First-principles data

| Crystal | Space group | System | Method | Remark | Step-step repulsion strength A (energy per length A/w² at step spacing w) [meV Å] |
|---|---|---|---|---|---|
| hexagonal ruthenium metal (Ru) | P6₃/mmc, No. 194 | close-packed steps (A and B in turn) on the (0001) surface, non-reconstructed, one atomic layer in height | RPBE on rescaled PBEsol geometries | not checked against measurements; not converged with the slab's thickness or the k-mesh; not resolved from the numerical error | 180 |
| cubic nickel monoaluminide (NiAl) | Pm3̄m, No. 221 | step along [010] on the Al-ended (100) surface, non-reconstructed, one atomic layer in height | RPBE on rescaled PBEsol geometries | not checked against measurements; not converged with the slab's thickness or the k-mesh; the unreconstructed terrace may be unstable against steps; fitted to a few narrow terraces | 653 |
| cubic titanium mononitride (TiN) | Fm3̄m, No. 225 | step along [011] on the (100) surface, non-reconstructed, one atomic layer in height | RPBE on rescaled PBEsol geometries | not checked against measurements; not resolved from the numerical error | 980 |
| cubic copper (Cu) | Fm3̄m, No. 225 | open step along [11-2] on the (111) surface, non-reconstructed, one atomic layer in height | RPBE on rescaled PBEsol geometries | not checked against measurements; fitted to a few narrow terraces | 125 |
| Ir | Fm-3m | step along [010] on the (100) surface, unreconstructed, one layer high | PBEsol | not checked against measurements; not resolved from the numerical error | 298 |
| RuAl | Pm-3m | step along [011] on the Al-ended (100) surface, unreconstructed, one layer high | LDA on rescaled PBEsol geometries | not checked against measurements; not resolved from the numerical error | 284 |